{"compound": "C7H6ClNO3S", "space_group": "P21/c", "method": "r2SCAN+rVV10", "formation energy [eV atom⁻¹]": -0.14}